HSE06 ΔSCF on r2SCAN+rVV10 geometries predicts that a Hf atom (in C5H6HfO; bonded to O and 5 C, and to 3 O of the surface) of the adsorbed product of the step (O)2Hf(C5H5)(NMe2)* + H2O → (O)2Hf(C5H5)(OH)* + HNMe2 (earlier: HfCp(NMe2)3 binds at O-H and loses NMe2 as HNMe2, then the grafted group loses NMe2 as HNMe2 to another O-H) on hydroxylated (1̄11) face of monoclinic-phase HfO₂ bearing 2.3 terminal and 2.3 bridging OH groups per square nanometer (coverage 0.76 per nm²) (remark: not checked against measurements; the product may have lower forms; less sure for a transition metal in a compound) has a ΔEB(Hf 4f7/2) vs. gas-phase CpHf[N(CH3)2]3 (Hf bonded to 3 N and 5 C) of 0.72 eV.